DFT results

r2SCAN+rVV10 run on Si(100)-(2×1), with one NH2 and one H on each dimer, and every NH2 on the same side of the row, band of the antisymmetric N-H stretch of NH2 bonded to Si (one mode per cell) at the reacting site after the step N-H* + SiMe3(NMe2) → N-SiMe3* + HNMe2, 1.2 nm² cell (remark: not checked against measurements; this method's intensities are noisy on Si and Ge, and weak ones by twofold or more; the product may have lower forms) finished: IR intensity per cell from the dynamic dipole normal to the surface = 2.2 km/mol